| Compound | Symmetry | Theory | Remark | Result |
|---|---|---|---|---|
| AgBiS2 | R-3m | HSE06 + SOC | - | undoped carriers of each sign (600 K) 1.3e+17 per cm³; undoped carriers of each sign (900 K) 2.4e+18 per cm³ |
| Cs2PdAs2 | Cmcm, no. 63 | r²SCAN + SOC | The undoped crystal's own electrons and holes change the coefficient by 10 μV/K or more up to 10¹⁹ per cm³ at 900 K, and the second set's often at heavier doping and lower temperature too. Those values hang on the gap, and on giving electrons and holes the same relaxation time. r2SCAN usually makes a gap too narrow. HSE06 gives these bands a gap of 1.40 eV | undoped carriers of each sign (600 K) 2.4e+16 per cm³; undoped carriers of each sign (900 K) 1.2e+18 per cm³ |
| Ge5As2Te8 | P-3m1 | HSE06 + SOC | - | undoped carriers of each sign (300 K) 4.2e+17 per cm³; undoped carriers of each sign (600 K) 5e+18 per cm³; undoped carriers of each sign (900 K) 2.1e+19 per cm³ |
| SrP3 | C2/m, no. 12 | r²SCAN + SOC | The undoped crystal's own electrons and holes change the coefficient by 10 μV/K or more up to 10¹⁸ per cm³ at 600 K and up to 10¹⁹ at 900 K, and the second set's often at heavier doping and lower temperature too. Those values, of which some even have their sign reversed, hang on the gap, and on giving electrons and holes the same relaxation time. r2SCAN usually makes a gap too narrow. HSE06 gives these bands a gap of 0.96 eV | undoped carriers of each sign (300 K) 3.5e+14 per cm³; undoped carriers of each sign (600 K) 3.1e+17 per cm³; undoped carriers of each sign (900 K) 3.9e+18 per cm³ |
| TiAsTe | Immm, no. 71 | r²SCAN + SOC | The undoped crystal's own electrons and holes change the coefficient by 10 μV/K or more up to 10²¹ per cm³ at 300 K, up to 10²¹ at 600 K and up to 10²¹ at 900 K, and the second set's often at heavier doping and lower temperature too. Those values, of which some even have their sign reversed, hang on the overlap, and on giving electrons and holes the same relaxation time. r2SCAN can close a real gap. HSE06 gives these bands no gap | undoped carriers of each sign (300 K) 2.3e+20 per cm³; undoped carriers of each sign (600 K) 2.9e+20 per cm³; undoped carriers of each sign (900 K) 4.1e+20 per cm³ |
| rocksalt dysprosium monophosphide | - | HSE06 | - | undoped carriers of each sign (300 K) 2.3e+20 per cm³; undoped carriers of each sign (600 K) 2.5e+20 per cm³; undoped carriers of each sign (900 K) 2.7e+20 per cm³ |
| Bi4Te5Se | C2/m | r²SCAN + SOC | The undoped crystal's own electrons and holes change the coefficient by 10 μV/K or more up to 10²¹ per cm³ at 300 K, up to 10²¹ at 600 K and up to 10²¹ at 900 K, and the second set's often at heavier doping and lower temperature too. Those values, of which some even have their sign reversed, hang on the overlap, and on giving electrons and holes the same relaxation time. r2SCAN can close a real gap. HSE06 gives these bands no gap | undoped carriers of each sign (300 K) 2.2e+20 per cm³; undoped carriers of each sign (600 K) 3e+20 per cm³; undoped carriers of each sign (900 K) 4.1e+20 per cm³ |
| DyPt3B | P4mm, no. 99 | r²SCAN + SOC | The undoped crystal's own electrons and holes change the coefficient by 10 μV/K or more up to 10²¹ per cm³ at 300 K, up to 10²¹ at 600 K and up to 10²¹ at 900 K, and the second set's often at heavier doping and lower temperature too. Those values, of which some even have their sign reversed, hang on the overlap, and on giving electrons and holes the same relaxation time. r2SCAN can close a real gap. In the DFT code and without spin-orbit coupling, HSE06 gives these bands no gap | undoped carriers of each sign (300 K) 2.5e+21 per cm³; undoped carriers of each sign (600 K) 2.5e+21 per cm³; undoped carriers of each sign (900 K) 2.6e+21 per cm³ |